Compound, Case, Theory, Remark, Electron-impact TICS at 200 eV [Å²], Electron-impact TICS at 500 eV [Å²], Electron-impact TICS at 1000 eV [Å²]
gaseous SeO2Cl2, name: dichlorodioxoselenium, binary-encounter-Bethe (BEB) theory on Hartree-Fock orbitals with an ωB97M-V threshold, not checked against measurements, 9.00, 5.41, 3.31
gaseous TaF5(NH3), name: amminepentafluorotantalum, binary-encounter-Bethe (BEB) theory on Hartree-Fock orbitals with an ωB97M-V threshold, not checked against measurements; Hartree-Fock's electronic state may differ from DFT's, 9.54, 6.37, 4.07
gaseous MgF2, name: magnesium difluoride, binary-encounter-Bethe (BEB) theory on Hartree-Fock orbitals with an ωB97M-V threshold, "not checked against measurements; its ionization threshold is unsure; may be too high, from the shift of the highest orbital", 4.11, 2.65, 1.67
gaseous AuF3, name: gold trifluoride, binary-encounter-Bethe (BEB) theory on Hartree-Fock orbitals with an ωB97M-V threshold, not checked against measurements; Hartree-Fock's electronic state may differ from DFT's, 6.91, 4.61, 2.95